Computed values

(010) P4N6O surface [Pnnm], 6.9 Å slab; DFT-r2SCAN; calculated band gap: 2.72 eV
Ti4W4C5 [R3m], point defect B_{C} (site 2 of 3), 1/10 substitution; DFT-r2SCAN; lattice constant a: 6.047 Å; lattice constant c: 14.77 Å; mean distance from the doped site to its 6 nearest neighbours: 2.168 Å; change in volume per atom: 0.792 %